Computed values

formula  symmetry  case  theory  result  experimental value
cubic perovskite MnO3Sr  -  -  r2SCAN  calculated density 5.81 g/cm3; formation energy with respect to competing phases 38 meV per atom; cohesive energy (E_coh) 5.30 eV atom⁻¹  -
AgBiTe2  #156  -  r2SCAN+rVV10  calculated density 7.32 g/cm3; cohesive energy (E_coh) 2.85 eV atom⁻¹  AgBiTe2 (phase not stated): density = 8.14 g/cm³ (X-ray density)
F4GaTl  #140  -  r2SCAN  calculated density 6.59 g/cm3; formation energy with respect to competing phases 9 meV per atom; cohesive energy (E_coh) 4.03 eV atom⁻¹  -
CsNa2BeCl5  I4/mcm  -  r2SCAN+rVV10  calculated density 2.80 g/cm3; formation energy with respect to competing phases 71 meV per atom; cohesive energy (E_coh) 3.52 eV atom⁻¹  -
K2PbS3  #9  treated as non-magnetic  r2SCAN+rVV10  calculated density 3.52 g/cm3; cohesive energy (E_coh) 3.22 eV atom⁻¹  -
Mg5P4Sr  #164  -  LAK  calculated density 2.60 g/cm3; formation energy with respect to competing phases 43 meV per atom  -
epsilon-ZrH2  I4/mmm  -  r2SCAN  calculated density 5.64 g/cm3; cohesive energy (E_coh) 4.09 eV atom⁻¹; total density of states (TDOS) at E_F 0.184 per eV per atom  density = 5.61 g/cm³ (298 K), cohesive energy = 4.19 eV per atom
LiBa2NCl2  R3m  -  r2SCAN  calculated density 3.90 g/cm3; formation energy with respect to competing phases 85 meV per atom; cohesive energy (E_coh) 3.88 eV atom⁻¹  -
CoF5Hg  #2  -  r2SCAN+rVV10  calculated density 6.62 g/cm3; cohesive energy (E_coh) 3.38 eV atom⁻¹  -
BeIr2Si  #123  -  r2SCAN  calculated density 14.73 g/cm3; cohesive energy (E_coh) 6.32 eV atom⁻¹; total density of states (TDOS) at E_F 0.247 per eV per atom  -
Ca2La2Li2Te5  #44  -  PBE  calculated density 5.02 g/cm3; formation energy with respect to competing phases 80 meV per atom; cohesive energy (E_coh) 3.89 eV atom⁻¹; total density of states (TDOS) at E_F 0.31 per eV per atom  -
GdRh3  #166  -  r2SCAN  calculated density 11.20 g/cm3; formation energy with respect to competing phases -6 meV per atom; cohesive energy (E_coh) 5.64 eV atom⁻¹; total density of states (TDOS) at E_F 0.92 per eV per atom  -
MgMnN3P  #9  -  r2SCAN+rVV10  calculated density 3.87 g/cm3; cohesive energy (E_coh) 4.81 eV atom⁻¹  -
BaSmIr  P-421m  -  r2SCAN  calculated density 8.58 g/cm3; total density of states (TDOS) at E_F 0.68 per eV per atom  -
BeN5Ta4  #160  -  r2SCAN  calculated density 13.02 g/cm3; formation energy with respect to competing phases 78 meV per atom; cohesive energy (E_coh) 7.20 eV atom⁻¹; total density of states (TDOS) at E_F 0.24 per eV per atom  -
Dy5Pd2Bi  I4/mcm  -  PBE  calculated density 9.74 g/cm3; formation energy with respect to competing phases 2 meV per atom; total density of states (TDOS) at E_F 0.83 per eV per atom  -
CuO6Sc2Ti  #14  -  r2SCAN+U  calculated density 4.78 g/cm3; formation energy with respect to competing phases 59 meV per atom  -
LaAu  Pnma  -  r2SCAN  calculated density 10.10 g/cm3; formation energy with respect to competing phases -73 meV per atom; cohesive energy (E_coh) 4.57 eV atom⁻¹; total density of states (TDOS) at E_F 0.72 per eV per atom  -
1T-Cl2Fe  #164  -  r2SCAN+rVV10  calculated density 3.33 g/cm3; formation energy with respect to competing phases -125 meV per atom; cohesive energy (E_coh) 3.66 eV atom⁻¹  Cl2Fe (R-3m): cohesive energy = 3.47 eV per atom (heats of formation); Cl2Fe (hexagonal, R-3m): density = 3.16 g/cm³ (298 K)
O4Pb2Th  #139  -  r2SCAN  calculated density 9.16 g/cm3; cohesive energy (E_coh) 5.75 eV atom⁻¹  -
Lu2Se3  #12  -  r2SCAN+rVV10  calculated density 7.73 g/cm3; formation energy with respect to competing phases 69 meV per atom; cohesive energy (E_coh) 5.48 eV atom⁻¹  -
FeLu2MnO6  #14  -  r2SCAN  calculated density 8.49 g/cm3; cohesive energy (E_coh) 6.24 eV atom⁻¹  -
H2Li2Pt  #71  -  r2SCAN  calculated density 7.12 g/cm3; formation energy with respect to competing phases -29 meV per atom; cohesive energy (E_coh) 3.25 eV atom⁻¹; total density of states (TDOS) at E_F 0.07 per eV per atom  -
CrZn2  #191  -  PBE  calculated density 7.03 g/cm3; formation energy with respect to competing phases 93 meV per atom; cohesive energy (E_coh) 2.02 eV atom⁻¹; total density of states (TDOS) at E_F 0.08 per eV per atom  -
H  P63/mmc  -  r2SCAN+rVV10  calculated density 0.13 g/cm3; formation energy with respect to competing phases -3 meV per atom; cohesive energy (E_coh) 2.34 eV atom⁻¹  H2 (solid, P63/mmc): density = 89 kg/m³ (solid just below freezing point), cohesive energy = 2.25 eV per atom (heat of atomization at melting point)
B2Fe2Y  #70  -  PBE  calculated density 6.03 g/cm3; formation energy with respect to competing phases 45 meV per atom; cohesive energy (E_coh) 5.71 eV atom⁻¹; total density of states (TDOS) at E_F 0.74 per eV per atom  -
Tl2PbCdTe4  I222  -  r2SCAN+rVV10  calculated density 8.26 g/cm3; formation energy with respect to competing phases 74 meV per atom; cohesive energy (E_coh) 2.71 eV atom⁻¹  -
Cd2O4Pd  #55  -  r2SCAN  calculated density 7.77 g/cm3; formation energy with respect to competing phases -13 meV per atom; cohesive energy (E_coh) 3.50 eV atom⁻¹  -
beta-BiKSe2  -  -  r2SCAN+rVV10  calculated density 5.62 g/cm3; formation energy with respect to competing phases -66 meV per atom; cohesive energy (E_coh) 3.15 eV atom⁻¹  -
AgCd  #189  -  r2SCAN  calculated density 9.70 g/cm3; formation energy with respect to competing phases 24 meV per atom; cohesive energy (E_coh) 2.01 eV atom⁻¹; total density of states (TDOS) at E_F 0.22 per eV per atom  -
Cl6HgPtRb2  #139  -  r2SCAN  calculated density 4.37 g/cm3; cohesive energy (E_coh) 2.87 eV atom⁻¹  -
Mn4O5Zn  #119  -  r2SCAN+U  calculated density 4.69 g/cm3; formation energy with respect to competing phases 10 meV per atom  -